Simulation summary

| Formula | Space group | System | Method | Result |
|---|---|---|---|---|
| Mn3Fe | Pmmm | (012) surface | DFT-r2SCAN | WF 4.46 eV |
| D022 TaNi3 | I4/mmm | - | DFT-r2SCAN | incompressibility 244 GPa |